Computed values

When PbTeO3 (P41) is calculated with HSE06 with spin-orbit coupling, the E_g (HSE06+SOC) is 3.39 eV, the HSE06 spin-splitting energy ΔE at the VBM is 38 meV, the HSE06 valence-band-edge Rashba constant is 0.50 eV Å, the uniaxial share of the spin texture around the valence band maximum, calculated with HSE06 is 100 %, the overall single-axis fraction of the VBM spin texture (HSE06) is 100 % and the conduction-band-edge spin splitting calculated with HSE06 is 130 meV.
When PoO2HF (P212121) is calculated with HSE06 with spin-orbit coupling, the E_g (HSE06+SOC) is 3.50 eV, the HSE06 spin-splitting energy ΔE at the VBM is 15 meV, the HSE06 valence-band-edge Rashba constant is 0.24 eV Å, the uniaxial share of the spin texture around the valence band maximum, calculated with HSE06 is 92 %, the overall single-axis fraction of the VBM spin texture (HSE06) is 92 % and the conduction-band-edge spin splitting calculated with HSE06 is 51 meV.
We ran HSE06 with spin-orbit coupling on Cs4HgTeF4 (P3m1) and found that its E_g (HSE06+SOC) is 0.57 eV, its HSE06 spin-splitting energy ΔE at the VBM is 0.000 meV, its HSE06 valence-band-edge Rashba constant is 0.00 eV Å, its conduction-band-edge spin splitting calculated with HSE06 is 37 meV, its HSE06 conduction-band-edge Rashba constant is 1.29 eV Å and its single-axis share of the spin texture at the conduction band minimum in HSE06 is 50 %.
We ran HSE06 with spin-orbit coupling on BiTl5Ge2I12 (R3) and found that its E_g (HSE06+SOC) is 1.80 eV, its HSE06 spin-splitting energy ΔE at the VBM is 7 meV, its HSE06 valence-band-edge Rashba constant is 0.11 eV Å, its uniaxial share of the spin texture around the valence band maximum, calculated with HSE06 is 78 %, its overall single-axis fraction of the VBM spin texture (HSE06) is 75 % and its conduction-band-edge spin splitting calculated with HSE06 is 87 meV.
Experimentally, WS2 (P63/mmc) has a band gap of 1.4 eV (2H, bulk, indirect). We ran HSE06 with spin-orbit coupling on 2H-WS2 (P63/mmc) and found that its E_g (HSE06+SOC) is 1.51 eV, its HSE06 spin-splitting energy ΔE at the VBM is 0.000 meV, its HSE06 valence-band-edge Rashba constant is 0.00 eV Å, its conduction-band-edge spin splitting calculated with HSE06 is 0.000 meV, its HSE06 conduction-band-edge Rashba constant is 0.00 eV Å and its valley splitting at the valence band maximum (HSE06) is 0.000 meV.
We ran HSE06 with spin-orbit coupling on GaTe4NH2 (P1) and found that its E_g (HSE06+SOC) is 1.22 eV, its HSE06 spin-splitting energy ΔE at the VBM is 147 meV, its conduction-band-edge spin splitting calculated with HSE06 is 150 meV, its HSE06 conduction-band-edge Rashba constant is 0.78 eV Å, its single-axis share of the spin texture at the conduction band minimum in HSE06 is 98 % and its overall single-axis fraction of the CBM spin texture (HSE06) is 91 %.
When ZnInGaSe4 (I-4) is calculated with HSE06 with spin-orbit coupling, the E_g (HSE06+SOC) is 1.84 eV, the HSE06 valence-band split-off energy is 0.431 eV, the HSE06 spin-splitting energy ΔE at the VBM is 0.000 meV, the HSE06 valence-band-edge Rashba constant is 0.04 eV Å, the conduction-band-edge spin splitting calculated with HSE06 is 0.000 meV and the HSE06 conduction-band-edge Rashba constant is 0.09 eV Å.
We ran HSE06 with spin-orbit coupling on PbLa3BiO8S3 (Cc) and found that its E_g (HSE06+SOC) is 0.96 eV, its HSE06 spin-splitting energy ΔE at the VBM is 99 meV, its linear spin-splitting coefficient at the valence band maximum (HSE06) is 1.21 eV Å, its relative weight of the Rashba component in the HSE06 valence-band-edge spin texture is 80 %, its uniaxial share of the spin texture around the valence band maximum, calculated with HSE06 is 73 % and its overall single-axis fraction of the VBM spin texture (HSE06) is 71 %.